Calculated properties

HfZr2N4 (Imma) was studied in PBE (remark: doubtful: it includes the strain energy of another functional's geometry), where its energy of mixing from Hf3N4 and Zr3N4 in the Fd-3m structure equals -6.515 meV/atom.